First-principles data

Crystal & Space group & Method & Fermi-surface average of v$_{F}$ [10⁵ m/s] & Orientationally averaged unscreened plasma frequency [eV] & Basal-plane Drude plasma energy ħω_p [eV] & Bare c-axis plasma frequency ω$_{p}$,c [eV] & Orientation-averaged ρλ product [10⁻¹⁶ Ω m²] & (ρλ)_ab [10⁻¹⁶ Ω m²] \\
\hline
Sr2RhAg & P4/mmm & r2SCAN & 5.385 & 3.528 & 3.453 & 3.673 & 27.36 & 26.23 \\